Simulation summary

Within r2SCAN+rVV10, a Cu (111)/Ca2GeO4 (100) junction (remark: this method failed a lab check: work of separation) is found to have an ideal work of separation of 0.708 J/m2.
an Al (100)/CsF (100) junction was studied in r2SCAN+rVV10 (remark: this method failed a lab check: work of separation), where its ideal work of separation equals 0.431 J/m2.
a Cu3Ge (100)/MgB2 (0001) junction was studied in r2SCAN+rVV10, where its ideal work of separation equals 3.30 J/m2, its minimum distance across the interface d_min equals 2.06 Å and its contact potential difference Φ(Cu3Ge) − Φ(MgB2) equals -1.08 eV.
Within r2SCAN+rVV10, a RhSi (100)/hexagonal GaN (10-10) junction (remark: this method failed a lab check: work of separation) is found to have an ideal work of separation of 2.12 J/m2.
a NbIr (110)/α-W (110) junction, fit 2 was studied in r2SCAN+rVV10, where its ideal work of separation equals 5.83 J/m2, its minimum distance across the interface d_min equals 2.55 Å and its contact potential difference Φ(NbIr) − Φ(W) equals -0.366 eV.
Within r2SCAN+rVV10, P63/mmc Mg(0001) on P-3m1 TiSe2(0001) is found to have an ideal work of separation of 0.921 J/m2, a minimum distance across the interface d_min of 2.60 Å and a contact potential difference Φ(Mg) − Φ(TiSe2) of -1.64 eV.
Within r2SCAN+rVV10, Pnma ZrPtGe(101) on P63/mmc Mg(10-10) is found to have an ideal work of separation of 2.44 J/m2, a minimum distance across the interface d_min of 2.48 Å and a contact potential difference Φ(ZrPtGe) − Φ(Mg) of 0.904 eV.
a Sn (110)/As2Se3 (010) junction was studied in r2SCAN+rVV10 (remark: this method failed a lab check: work of separation), where its ideal work of separation equals 0.395 J/m2.
Within r2SCAN+rVV10, Pa-3 PdAs2(110) on Fm-3m Cu(110), fit 4 is found to have an ideal work of separation of 2.29 J/m2, a minimum distance across the interface d_min of 2.28 Å and a contact potential difference Φ(PdAs2) − Φ(Cu) of 0.339 eV.
a Ta5Si3 (101)/InGaSb2 (100) [zincblende (110)] junction was studied in r2SCAN+rVV10 (remark: this method failed a lab check: work of separation), where its ideal work of separation equals 2.31 J/m2.
Within r2SCAN+rVV10, Im-3m Mo(100) on Pm-3m CuAu3(100) is found to have an ideal work of separation of 3.74 J/m2, a minimum distance across the interface d_min of 2.58 Å and a contact potential difference Φ(Mo) − Φ(CuAu3) of -0.946 eV.
Within r2SCAN+rVV10, bilayer NaI(H2O)2 is found to have a W_sep of 0.349 J/m2, a shear stiffness per unit area of 16.9 GPa/nm and a gap between the layers' outermost nuclei of 2.01 Å.